Simulation summary

Formula; Symmetry; Functional; Result
TiTa4Fe5; P4/mmm; DFT-r2SCAN; "optical reflectivity R at 450 nm 53 %; optical reflectivity R at 550 nm 52 %; optical reflectivity R at 633 nm 55 %; optical reflectivity R at 650 nm 55 %"
W2OF8; P1; r2SCAN+U+rVV10; "hole effective mass mh* at 5° from [001] 2.9 mₑ; hole effective mass at 10° from the b axis 13 mₑ"
WNb2; Fmmm; DFT-r2SCAN; density of electronic states at εF 0.95 per eV per atom
YbPbBr4; P2/m; r2SCAN + spin-orbit coupling; r2SCAN band gap with spin-orbit coupling 0.06 eV